DFT results

* amorphous indium-zinc oxide (1:1 In:Zn), O atom (bonded to 2 In and 3 Zn; 3.04 Å from the defect) at an O vacancy holding two H (charge 0; as two H on metals; the missing O was bonded to 2 In and 1 Zn; nearest metals Zn at 1.9 Å, In at 2.0 Å, In at 2.1 Å, In at 3.1 Å and In at 3.4 Å): DFT (r2SCAN) (remark: not checked against measurements; a learned potential made the glass; includes a lasting rearrangement of the glass; with the core hole its sign may differ) initial-state O 1s binding-energy shift (relative to its element's mean in the defect-free film) 0.05 eV, initial-state O 1s binding-energy shift (relative to the same atom without the defect) 0.01 eV
* amorphous oxide with a metal composition of In:Ga:Zn = 1:3:2, O atom (bonded to 2 In and 2 Zn; 2.83 Å from the defect) at an O vacancy holding one H (charge +1; as H on metal; the missing O was bonded to 1 In, 1 Ga and 1 Zn; nearest metals Zn at 1.8 Å, In at 2.2 Å, Ga at 2.7 Å, Zn at 3.3 Å and Zn at 3.7 Å): DFT (r2SCAN) (remark: not checked against measurements; a learned potential made the glass; without the cell's charged background, about 0.2 eV higher per unit of positive charge; with the core hole its sign may differ) initial-state O 1s binding-energy shift (relative to its element's mean in the defect-free film) 0.34 eV, initial-state O 1s binding-energy shift (relative to the same atom without the defect) 0.17 eV